Crystal, Symmetry, Case, Theory, Remark, Result
ordered Ga₀.₅Al₁.₅O₃, R3, "Cl substitutional on O (site 1 of 2), 1 out of 24", PBE+D3(BJ), doubtful: it includes the strain energy of another functional's geometry, substitution energy E_sub 7.00 eV
Be3CdS3Se, R3m, "(11-20) surface, 3.6 Å film", HSE03, -, "computed direct gap Eg,dir 4.077 eV"
Ti4S4TeSe3, P3m1, "sheet, 2 layers", r²SCAN+D3(BJ)-ATM+SOC, -, computed energy band gap 0.00 eV
AlOCl (aluminium oxychloride), Pmmn, "free-standing 2D crystal, layer number N = 1", LDA, -, electron affinity (EA) 1.78 eV
B2 ruthenium aluminide, -, -, PBEsol, -, "near-Fermi-level density of states (DOS, window half-width ≈ 0.4 eV) 0.730 states/eV per atom"
Pt2Co3Ni3, C2/m, -, PBEsol, doubtful, magnetic moment 0.98 μ_B/atom
coesite (silicon dioxide), -, "P substitutional on O (site 3 of 5), 1 out of 16", r2SCAN, -, total magnetic moment per cell 1 μB; maximum local spin moment 0.406 μB
CoNiAl2, P4/mmm, "(110) surface, 8.0 Å film", RPBE, doubtful: it includes the strain energy of another functional's geometry, E_surf 1.59 J/m²
4Hc-TaSe2, P63mc, "Sb substituting for Se (site 2 of 4), 1 in 24", PBE+D3(BJ), -, "near-Fermi-level density of states (DOS, window half-width ≈ 0.4 eV) 0.664 states/eV per atom"
2H-SnS2, P-3m1, "sheet, 4 layers", r²SCAN+D3(BJ), -, cleavage energy 0.30 J/m²
NbP (niobium phosphide), P6̄m2, "(112̄0) surface, 9.9 Å thick layer", MS2, doubtful: it includes the strain energy of another functional's geometry, E_surf 2.58 J/m²
HfTa₂Si₆(001) slab, C222, 13.3 Å thick layer, LDA, doubtful: it includes the strain energy of another functional's geometry, E_surf 2.67 J/m²